DFT results

Crystal & Symmetry & System & Method & E$_{ad}$ of S using RPBE [eV] \\
\hline
Rh$_{3}$ZrB & Pm$\bar{3}$m & (111) face & RPBE & -2.31 \\
intermetallic Y2MnCo2 & No. 71 & (013) slab, slab: large & RPBE & -3.172 \\
ScZrFe4 & F-43m & (110) surface, slab: large & RPBE & -3.15 \\
InCo$_{8}$Zr$_{3}$ & P3m1 & (10$\bar{1}$0) face, slab: large & RPBE & -3.17 \\